Calculated properties

DD-PBE0 on HSE06 geometries run on 4H-carborundum, Al substituting for Si (Al_Si), 4H polytype, charge 0, spin 1/2, on the hexagonal site of Si, about C1 symmetry, nucleus: C with 3 Si at 1.85 to 1.86 Å and 1 Al at 1.99 Å, 3.23 Å from the atom with the most spin (remark: the cell is far too small for this state; sensitive to the k-mesh) finished: isotropic ¹³C hyperfine coupling a = 4.64 MHz, axial ¹³C hyperfine coupling b (A∥ = a + 2b) = 7.36 MHz, net spin on the atom (in its Voronoi cell) = 0.069 electrons
PBEsol on HSE06 geometries run on diamond (carbon), Cu substitutional (Cu_C), charge 0, spin 3/2, about Td symmetry, nucleus: C with 4 C at 1.53 to 1.54 Å, 5.05 Å from the atom with the most spin, mean of 12 alike finished: isotropic ¹³C hyperfine coupling a = 1.44 MHz, axial ¹³C hyperfine coupling b (A∥ = a + 2b) = 0.45 MHz, net spin on the atom (in its Voronoi cell) = 0.007 electrons
PBEsol on HSE06 geometries run on α-quartz SiO2 [P3221], B on Si's site next to C on O's site, charge 0, spin 1/2, about C1 symmetry, nucleus: C with 1 O at 1.38 Å, 1 B at 1.55 Å and 1 Si at 1.85 Å, part of the defect and with the most spin finished: isotropic ¹³C hyperfine coupling a = 50.2 MHz, axial ¹³C hyperfine coupling b (A∥ = a + 2b) = 67.5 MHz, net spin on the atom (in its Voronoi cell) = 0.690 electrons
PBEsol on HSE06 geometries run on diamond cubic Si [Fd-3m], Zn on Si's site next to interstitial C, charge -1, spin 1/2, about C2v symmetry, nucleus: C with 2 Si at 1.79 to 1.80 Å and 1 Zn at 1.94 Å, part of the defect and with the most spin (remark: a lower, rearranged state exists) finished: isotropic ¹³C hyperfine coupling a = 34.0 MHz, axial ¹³C hyperfine coupling b (A∥ = a + 2b) = 33.9 MHz, net spin on the atom (in its Voronoi cell) = 0.403 electrons